Simulation summary

formula  symmetry  system  theory  remark  result
monoclinic ZrO2  -  As_Zr, net magnetization 1 μB (q = 0), 0 μB (q = -1)  HISS  one charge is never the lowest (negative U); the host also self-traps holes; such barriers missed their lab check, and real ones can be far lower  classical thermal barrier for hole capture from the 1D configuration-coordinate model, starting charge state -1 0.57 eV; Marcus hole-capture barrier, q = -1 0.17 eV
monoclinic HfO2  -  In_Hf–H_i pair, total magnetic moment 1 μB for q = -1 and 0 μB for q = -2, metastable configuration at q = -1  HSE06  one charge is never the lowest (negative U); the pair isn't bound at some charges; the host also self-traps holes; such barriers missed their lab check, and real ones can be far lower  classical thermal barrier for hole capture from the 1D configuration-coordinate model, starting charge state -2 0.44 eV; Marcus hole-capture barrier, q = -2 0.12 eV
wurtzite ZnO  P63mc  Cu on Zn's site, net spin 2 μB at charge +1 and 1 μB at charge 0  HISS  from an extrapolated curve; such barriers missed their lab check, and real ones can be far lower  ΔEb for electron capture, q = +1 (classical, from potential energy curves along the configuration coordinate) 1.52 eV; Marcus-theory energy barrier to electron capture, initial charge +1 1.72 eV; Marcus hole-capture barrier, q = 0 0.10 eV
HfZrO4  Pc  interstitial N, net spin 1 μB at charge 0 and 0 μB at charge -1  r2SCAN  one vibration describes it poorly; the host also self-traps holes; from an extrapolated curve; such barriers missed their lab check, and real ones can be far lower  classical thermal barrier for hole capture from the 1D configuration-coordinate model, starting charge state -1 0.04 eV
4H-SiC  -  Sc_Si–Sc_Si pair, kk configuration on Si sites, total magnetic moment 0 μ_B for q = 0 and 1 μ_B for q = -1, metastable configuration for q = -1  HISS  the spin is unsure; may be a broken-symmetry spin state; from an extrapolated curve; such barriers missed their lab check, and real ones can be far lower  classical thermal barrier for hole capture from the 1D configuration-coordinate model, starting charge state -1 0.05 eV
monoclinic Ga2O3  -  Hf_Ga–V_O pair, CN(Ga site) = 6 O at 2.00 Å on average, CN(O site) = 3 Ga at 1.87 Å on average, total moment 1 μ_B in the +2 charge state and 0 μ_B in the +1 charge state, using the metastable structure of the +2 charge state  HSE06  one charge is never the lowest (negative U); the pair isn't bound at some charges; the host also self-traps holes; such barriers missed their lab check, and real ones can be far lower  classical thermal barrier for hole capture from the 1D configuration-coordinate model, starting charge state +1 0.01 eV; Marcus hole-capture barrier, q = +1 0.00 eV
β-Si3N4  P63/m  Al on Si's site next to interstitial H, net spin 1 μB at charge -1 and 0 μB at charge -2  DD-r²SCAN  one charge is never the lowest (negative U); it has rearranged away from the named sites; the pair isn't bound at some charges; one vibration describes it poorly; from an extrapolated curve; such barriers missed their lab check, and real ones can be far lower  classical thermal barrier for hole capture from the 1D configuration-coordinate model, starting charge state -2 1.39 eV
α-Al2O3  -  As_O, net magnetization 1 μB (q = 0), 0 μB (q = -1)  r2SCAN  such barriers missed their lab check, and real ones can be far lower  ΔEb for electron capture, q = 0 (classical, from potential energy curves along the configuration coordinate) 0.94 eV; Marcus-theory energy barrier to electron capture, initial charge 0 0.96 eV; classical thermal barrier for hole capture from the 1D configuration-coordinate model, starting charge state -1 1.91 eV; Marcus hole-capture barrier, q = -1 1.67 eV
c-In2O3  -  N_O–V_O pair, total magnetic moment 1 μB for q = +2 and 0 μB for q = +1, metastable configuration at q = +1  HSE06  one charge is never the lowest (negative U); such barriers missed their lab check, and real ones can be far lower  ΔEb for electron capture, q = +2 (classical, from potential energy curves along the configuration coordinate) 0.04 eV; Marcus-theory energy barrier to electron capture, initial charge +2 0.04 eV
low quartz (SiO2)  -  P_Si–H_i pair, total magnetic moment 1 μB for q = -1 and 0 μB for q = -2, metastable configuration at q = -2  DD-r²SCAN  one charge is never the lowest (negative U); a lower electronic state was found; the pair isn't bound at some charges; one vibration describes it poorly; such barriers missed their lab check, and real ones can be far lower  ΔEb for electron capture, q = -1 (classical, from potential energy curves along the configuration coordinate) 0.34 eV; Marcus-theory energy barrier to electron capture, initial charge -1 0.23 eV
2H-WS2  -  Cl_S, net magnetization 0 μB (q = +1), 1 μB (q = 0)  HSE06  from an extrapolated curve; such barriers missed their lab check, and real ones can be far lower  ΔEb for electron capture, q = +1 (classical, from potential energy curves along the configuration coordinate) 0.14 eV
GaN  -  P_N–H_i pair, total magnetic moment 1 μB for q = 0 and 0 μB for q = -1, metastable configuration at q = 0  HSE06  one charge is never the lowest (negative U); the carrier moves to other atoms on the way, and a lower barrier may exist; such barriers missed their lab check, and real ones can be far lower  classical thermal barrier for hole capture from the 1D configuration-coordinate model, starting charge state -1 1.28 eV; Marcus hole-capture barrier, q = -1 0.29 eV
Si  -  Al_Si–Pt_Si pair, net magnetization 0 μB (q = +1), 1 μB (q = 0)  DD-r²SCAN  the carrier changes its orbital on the way; from an extrapolated curve; such barriers missed their lab check, and real ones can be far lower  classical thermal barrier for hole capture from the 1D configuration-coordinate model, starting charge state 0 0.16 eV